Calculated properties

We ran PBEsol on HSE06 geometries on nickel incorporated on the boron sublattice (Ni_B) in boron nitride in F-43m, #216 (charge +1, spin 1, about Cs symmetry, nucleus: Ni with 4 N at 1.77 Å, part of the defect and with the most spin) (remark: not checked against measurements) and found that its nickel-61 quadrupolar coupling constant CQ is 42.9 MHz.
We ran r2SCAN on HSE06 geometries on Ni on Zr's site in monoclinic ZrO2 in P21/c (charge +1, spin 1/2, about C1 symmetry, nucleus: Ni with 6 O at 1.84 to 2.05 Å, part of the defect, 1.93 Å from the atom with the most spin) (remark: not checked against measurements; a lower, rearranged state exists) and found that its nickel-61 quadrupolar coupling constant CQ is -10.9 MHz.
We ran r2SCAN on HSE06 geometries on nickel incorporated on the titanium sublattice (Ni_Ti) in rutile titanium dioxide in P4_2/mnm, #136 (charge -2, spin 1, about D2h symmetry, nucleus: Ni with 6 O at 2.04 to 2.05 Å, part of the defect and with the most spin) (remark: not checked against measurements) and found that its nickel-61 quadrupolar coupling constant CQ is 2.37 MHz.
We ran DD-PBE0 on HSE06 geometries on nickel incorporated on the aluminum sublattice (Ni_Al) in aluminum nitride (charge 0, spin 3/2, about C3v symmetry, nucleus: Ni with 4 N at 1.93 to 1.95 Å, part of the defect and with the most spin) (remark: not checked against measurements) and found that its nickel-61 quadrupolar coupling constant CQ is -4.54 MHz.